Task: estimate the r²SCAN+rVV10 result for H2S adsorbed on amorphous Al2O3 with 7.2 F per nm² (coverage 0.90 per nm², intact) (remark: one small patch, and a learned potential made the glass; the surface is metastable, as it has a lower form; a bond of the surface opens).
Answer: shortest bond from adsorbate S to surface Al 2.50 Å, minimum H-bond length, adsorbate S-H···F (H···acceptor distance) 2.05 Å and largest change in d(S–H) from the free to the adsorbed molecule 0.018 Å